We ran PBEsol on HSE06 geometries on Hg on Ga's site in wurtzite GaN (P63mc) (charge +1, spin 1, about Cs symmetry, nucleus: Ga with 4 N at 1.93 to 1.95 Å, 1.95 Å from the atom with the most spin, mean of 3 alike) (remark: the isotropic part lacks core polarization) and found that its ⁶⁹Ga isotropic hyperfine coupling is -26.9 MHz and its ⁶⁹Ga anisotropic hyperfine parameter b (A∥ = a + 2b) is 0.78 MHz.